DFT results

monoclinic Zn$_3$Pt$_2$Sr$_4$ [C2/m] by DFT (r2SCAN) → main component V$_{zz}$ of the EFG tensor at Pt 18.2 ×10²¹ V/m², η$_Q$(Pt) 0.28
orthorhombic AlGaFe [Pmmm] by DFT (r2SCAN) → main component V$_{zz}$ of the EFG tensor at Fe -0.95 ×10²¹ V/m², η$_Q$(Fe) 0.77
tetragonal Ga$_2$FeTi$_2$ [I4$_1$/amd] by r²SCAN+SOC → Fe orbital magnetic moment (spin quantization axis along c) 0.019 Bohr magnetons, Ti orbital magnetic moment (spin quantization axis along a) -0.007 Bohr magnetons, Fe orbital magnetic moment (spin quantization axis along a) 0.019 Bohr magnetons
tetragonal AgGaS$_2$(101)/tetragonal MgSiAs$_2$(101) interface, lattice match 2 by r²SCAN+rVV10 → ideal work of separation 0.99 J/m², potential energy step across the interfacial dipole layer 0.67 eV